- cubic Pd (space group Fm-3m, cubic), shear plane (111), shear direction [1-10], remaining stresses zero: r²SCAN (remark: a lower, probably false magnetic state was set aside) distance between the Pd-Pd neighbours that the load stretches most (at 21% shear strain) 3.073 Å